First-principles data

HSE06+D3 gives thiourea (CH4N2S) phase VI (at p = 1 GPa) an effective mass of electrons of 1.76 mₑ.
MACE-MPA-0 (machine-learned potential) predicts that Ni9FeHf2 [P4/mmm, #123] has a volume per atom of 12.4 A^3/atom.
PBEsol+U predicts that MnLi2Cl4 [I-42m, #121] (spin-parallel state) has a magnetic moment per atom of 0.71 μB per atom.
LAK predicts that La3FeO6 [Cmc21] has a magnetic moment per atom of 0.50 μB per atom.
HSE gives AlGa2N2P [P63mc, #186] a calculated E_g of 0.00 eV.
PET-OMat-S (machine-learned potential) gives Al2Pt5Mg [I4/mmm, #139] a volume per atom of 15.1 A^3/atom.
MACE-MPA-0 (machine-learned potential) predicts that SnCdCu2SeTe3 [Cm, #8] has an E_form of -0.28 eV/atom.
GLLB-SC predicts that Zn3STe2 [P3m1, #156] (uniaxial [1-100] strain of +1%, laterally clamped) has a directionally averaged hole effective mass (harmonic mean) of 0.298 mₑ.
Stillinger-Weber (force field) gives Cd3S2Te [P63mc] a Voigt–Reuss–Hill shear modulus of 30.16 GPa, an aggregate Young's modulus Y (VRH) of 76.08 GPa, an elastic tensor component C11 of 92.00 GPa, an elastic tensor component C12 of 33.26 GPa, an elastic tensor component C13 of 31.18 GPa and an elastic tensor component C33 of 103.1 GPa.
r²SCAN predicts that Cu2Gd [Imma, #74] ((001) plane strained biaxially by +1.5%) has a calculated E_g of 0.00 eV.
HSE gives MnMo2 [I4/mmm, #139] (keeping the Nb2Mn lattice) a calculated E_g of 0.00 eV.
When VOF (rutile, P42/mnm) is measured, the density is 4.41 g/cm³ (X-ray density, X-ray cell). r²SCAN predicts that VOF [P41212] has an a-axis lattice constant of 4.629 Å, a cell parameter along the c axis of 6.106 Å, a density of 4.362 g/cm³ and an avg. NN distance r_NN of 1.939 Å.
HSEsol gives YRu3AlSb [P-6m2] a spin polarisation near the Fermi level of -22.34 % and a maximum local spin moment of 0.484 Bohr magnetons.
r²SCAN predicts that SnNi4 [R-3m, #166] has an E_form of 0.42 eV/atom.
GGA-PBEsol gives NiTiGeSi [Pmn21, #31] an E_form of -0.48 eV/atom.
v2-sregTM gives Cu2SiSe3 [Cm, #8] (Cm ordered phase, 50% dissimilar pairs) an average DOS within approximately ±0.4 eV of the Fermi level of 0.273 states/eV per atom.
rVV10 predicts that La3Se4 [R-3m] has a bulk modulus of 35 GPa.
r²SCAN predicts that CaSnZn2O4 [P2/m] has an E_form of -1.69 eV/atom.
GGA-PBEsol predicts that Pt2MoCrTi4 [P4/mmm, #123] has an elastic tensor component C33 of 335.1 GPa, an elastic tensor component C44 of 56.56 GPa, an isotropic Poisson ratio (VRH) of 0.348, a polycrystalline P-wave velocity of 5.317 km s⁻¹, a shear sound speed (polycrystalline) of 2.565 km s⁻¹ and a θ_D from the mean sound velocity of 349.9 K.
r²SCAN+D3(BJ) predicts that TeAsI [C2, #5] has a volume per atom of 33.0 A^3/atom.
GGA-PBEsol gives AlPd2Sr2 [Fdd2, #43] an average DOS within approximately ±0.2 eV of the Fermi level of 0.535 states/eV per atom.
CHGNet 0.3.0 (machine-learned potential) predicts that Ag4Au2PtNi [Pm, #6] ((001) plane strained biaxially by +1.5%) has a volume per atom of 17.0 A^3/atom.
SCAN0 gives TlPbGeO3F [P-6m2] a calculated minimum direct energy gap of 4.895 eV.
SOGGA predicts that Ti2Cu3 [P4/nmm] has a magnetic moment per atom of 0.06 μB per atom.